DFT results

We ran PET-OMAD-S (machine-learned potential) on monoclinic Al5Ga intermetallic in C2 (remark: doubtful: the cell and its end members may not have kept one structure) and found that its ΔE_mix vs. R-3m Ga and R-3m Al is -30.07 meV/atom.
When monoclinic AlGa11 intermetallic in Cm is calculated with PET-OMAD-S (machine-learned potential) (remark: doubtful: the cell and its end members may not have kept one structure), the ΔE_mix vs. R-3m Ga and R-3m Al is -4.600 meV/atom.